rhombohedral RbBaLaWO$_{6}$ (R3, rhombohedral) | r²SCAN | density ρ: 6.68 g cm⁻³ | decomposition energy (negative if stable): 31 meV atom⁻¹ | E$_{coh}$: 6.07 eV atom⁻¹